Computed values

According to r²SCAN+rVV10, an isolated slab with 5 metal-atom layers built from bulk non-polar Pbcn Hf0.5Zr0.5O2 in the (111) orientation (4.9 x 5.7 x 5.2 Å reference cell for hkl, interleaved Hf and Zr planes, top and bottom surfaces each with 4 H2O adsorbed per 48 Å² cell) (remark: the same calculation in HSE06 missed its lab check; some molecules are loosely bound and turn easily; sensitive to the arrangement of H; the k-mesh can miss a band edge) has a bulk-referenced ionization potential on the side with the higher vacuum level of 7.39 eV and a depth of the bulk valence band maximum below the lower of the two surface vacuum levels of 6.64 eV.
At the r²SCAN+rVV10 level, a free-standing (101) film of 8 cation layers cut from polar orthorhombic (Pca21) HfO2 (polar axis c, with 3 H2O taken up on each face and 1 × (H⁺ taken off on the positive face and H⁺ added on the negative face) per 36 Å² cell) (remark: not checked against measurements; some molecules are loosely bound and turn easily; sensitive to the arrangement of H; the k-mesh can miss a band edge) shows an ionization potential of the positively poled surface of 6.83 eV, an ionization potential of the negatively polarized surface of 5.83 eV, an E_ea (positively polarised face) of 2.01 eV, a P− surface electron affinity of 1.01 eV and a calculated E_g (counting any surface states) of 4.82 eV.
At the one-shot HSE06 on r²SCAN+rVV10 orbitals and geometries level, an unsupported 8-cation-layer ZrO2 (011) slab cleaved from the monoclinic P21/c phase (surface loading of 1 NH3 for every 38 Å² of each face) (remark: this method missed its lab check; sensitive to the arrangement of H; the k-mesh can miss a band edge) shows an ionisation energy from the bulk band edge (mean of both faces) of 6.84 eV.
According to r²SCAN+rVV10, a free-standing (100) film of 6 cation layers cut from brookite (Pbca) TiO2 (indexed on a 9.2 × 5.4 × 5.1 Å cell, with 1 × (O replaced by 2 Cl) on each face per 28 Å² cell) (remark: not checked against measurements; the k-mesh can miss a band edge) has a VBM depth below the mean vacuum level of the two faces of 8.00 eV, an electron affinity referenced to the mean vacuum level of the two surfaces of 5.83 eV and a calculated E_g (counting any surface states) of 2.17 eV.